First-principles data

Crystal; Symmetry; Case; Theory; Result
CuWNO6; P-1; -; r2SCAN+rVV10; calculated electronic band gap 0.94 eV
Zn3GeO5; P21/c; -; r2SCAN; ΔHf -1.70 eV atom⁻¹
NbV5Hg2; P-4m2; -; r2SCAN; ΔHf 0.12 eV atom⁻¹
GeTaWS7; Pmc21; -; r2SCAN+rVV10; "site magnetic moment (max.) 0.32 Bohr magnetons; magnetization 0.00 T; spin polarization ratio at the Fermi energy (absolute value) 5 %; energy by which FM order is favored over the best competing order -28 meV per magnetic atom"
SrGe2; P63/mmc; -; r2SCAN+rVV10; ΔHf -0.50 eV atom⁻¹
Sc3Ti5N8; R-3m; -; r2SCAN; "calculated density 5.01 g cm⁻³; decomposition energy ΔEd (compound minus competing phases) 8 meV/atom; cohesion energy 6.64 eV atom⁻¹; N(EF) 0.36 per eV per atom"
CoMnO3(OH); Pm; pair: Co Mn; PET-OMATPES, in a cluster expansion on structures that the potential relaxed and DFT didn't; "order–disorder Tc (MLIP cluster expansion) 770 K; fraction of antisite defects at 1000 K (ML potential cluster expansion) 24.5 %; E_ord (MLIP-CE) 17 meV/atom"
antiperovskite Mn3PtN; -; (110) slab; r2SCAN; specific surface energy 1.67 J m-2
VO2(B); C2/m; -; r2SCAN+U; "site magnetic moment (max.) 1.05 Bohr magnetons; magnetization 0.34 T; spin polarization ratio at the Fermi energy (absolute value) 100 %; energy by which FM order is favored over the best competing order 7 meV per magnetic atom"
ZrV2O5; P21/c; -; r2SCAN+U; net magnetic moment μ 0.00 μB per atom
CuGaO; C2/m; -; r2SCAN; ΔHf -1.00 eV atom⁻¹
ZrNbMoS5; P1; -; r2SCAN+rVV10; "calculated density 4.89 g cm⁻³; decomposition energy ΔEd (compound minus competing phases) 14 meV/atom; cohesion energy 5.65 eV atom⁻¹"
CrMn2Pd; P4/mmm; -; r2SCAN; volume 14.5 Å³ per atom
Ag2W2O7; Fd-3m; -; HSE06; net magnetic moment μ 0.00 μB per atom
NbV2Mn4Ga; I4/mmm; double counting: fixed, kelvin: 600; PBEsol+DMFT at 600 K with a fixed double counting, paramagnetic; "DMFT-calculated electronic gap of the paramagnet 0.0 eV; mass enhancement m*/m from DFT+DMFT 2.00; coefficient of the T-linear electronic heat capacity per formula unit in DMFT 62.7 mJ/(mol K²); largest long-lived local moment along one axis in paramagnetic DMFT 0.80 Bohr magnetons; highest DMFT-calculated instantaneous local moment along the quantization axis 2.18 Bohr magnetons"
Ba3SrCu2Se4; P1; spin polarization neglected; r2SCAN; "calculated density 5.09 g cm⁻³; cohesion energy 4.43 eV atom⁻¹; N(EF) 0.059 per eV per atom"
Y2MgSiO6; P21/c; -; r2SCAN+U; calculated density 5.24 g cm⁻³
Sn2Sb2O6(C2O4); C2/m; -; r2SCAN+U+rVV10; calculated density 4.91 g cm⁻³
BaBiCuF7; P21/c; -; r2SCAN; volume 14.2 Å³ per atom
Ag2GaIO6; R3; -; HSE06; calculated electronic band gap 1.70 eV
AcAgPo2; R-3m; -; r2SCAN+rVV10; "calculated density 8.90 g cm⁻³; decomposition energy ΔEd (compound minus competing phases) 196 meV/atom; cohesion energy 3.84 eV atom⁻¹"
Y5Pb3; P63/mcm; -; r2SCAN+rVV10; "shear modulus 45.7 GPa; Young's modulus 111 GPa"
Sr2RhCu2; Immm; -; r2SCAN; volume 22.1 Å³ per atom
NaNiMn12Fe3W6O36; P1; -; r2SCAN+U; bulk modulus 118 GPa
Ca3RuCu2; Cmcm; -; r2SCAN; net magnetic moment μ 0.00 μB per atom
Co4Zn; I4/m; -; r2SCAN; volume 11.2 Å³ per atom
BaMn2Te2S; Pmmn; (011) slab; r2SCAN+rVV10; ionization energy 4.87 eV
Rh4O3; P-4m2; -; r2SCAN; ΔHf -0.55 eV atom⁻¹
Al2MoO6; P-31m; -; r2SCAN; "shear modulus 178 GPa; Young's modulus 436 GPa"
Pt2IrO6; P2/m; -; r2SCAN; volume 10.7 Å³ per atom
Co2CuGe3; P63cm; -; r2SCAN; ΔHf 0.01 eV atom⁻¹
Sr3LaWN5; P21/c; -; r2SCAN; "calculated density 5.99 g cm⁻³; cohesion energy 5.32 eV atom⁻¹"